Calculated properties

According to LAK with a full core hole on r2SCAN geometries, an O atom (neighbours In at 2.09 Å (which has 6 O), In at 2.09 Å (6 O), In at 2.13 Å (6 O)) in a-In-Zn-O (cation ratio In:Zn = 5:1) (pristine, quenched model 1, 1 eV broadening, energies calibrated against the measured ZnO peak) (remark: not checked against measurements; a learned potential made the glass) has an O K-edge σ_abs at peak 1 of 2 of 0.89 Mb and an oxygen K-edge photoabsorption cross section at peak 2 of 2 of 0.85 Mb.